ordered In₀.₈₇₅Ga₀.₁₂₅As₀.₆₂₅Sb₀.₃₇₅ (Pm), v_As⁰ (site 5 of 5), 32-atom supercell, elemental reference states by HSE06 (remark: doubtful: it includes the strain energy of another functional's geometry) → formation energy 2.78 eV
half-Heusler RhMnSb by PBEsol+SOC → density of states within about 0.4 eV of the Fermi level 0.614 states/eV per atom, largest spin moment on one atom 3.383 μB, largest orbital moment on one atom, in size 0.030 μB
ScKS₂ (R3̄m), (112̄0)-oriented surface, 5.7 Å slab by HSE06 → ionization energy 4.93 eV
Mo4As3P (Pm) by r²SCAN → volume 15.8 Å³/atom